DFT results

Experiment gives CuGaS2 (I-42d) an electron mass of 0.13 m_e (phase-shift-difference). According to r2SCAN+D3(BJ), CuAu-ordered CuGaS2 in P-4m2 has an electron band mass of 0.17 m0.
According to BEEF-vdW, Ti$_{3}$VNiZn in Imm2 has an enthalpy of formation of -0.1 eV/atom.